the monoclinic AuCu3Sn4(010) surface (C2/m, no. 12) (4.2 Å thin film) was studied in DFT-PBEsol, where its mean distance to the nearest neighbour equals 2.550 Å, its distance between the film's outermost nuclei equals 2.820 Å and its shortest distance between two atoms equals 2.535 Å.
the pyrite palladium diselenide(110) surface (6.7 Å thin film) was studied in DFT-PBEsol, where its mean distance to the nearest neighbour equals 2.409 Å, its distance between the film's outermost nuclei equals 6.282 Å and its shortest distance between two atoms equals 2.365 Å.
Within DFT-r2SCAN, the hexagonal TaMoC2(11-20) surface (P-6m2, no. 187) (7.4 Å thin film) is found to have a mean distance to the nearest neighbour of 2.110 Å, a distance between the film's outermost nuclei of 5.802 Å and a shortest distance between two atoms of 1.998 Å.
Within DFT (LDA), the tetragonal Pb5S4Se(100) surface (I4/mmm, no. 139) (8.3 Å thin film) is found to have a mean distance to the nearest neighbour of 2.726 Å, a distance between the film's outermost nuclei of 6.955 Å and a shortest distance between two atoms of 2.703 Å.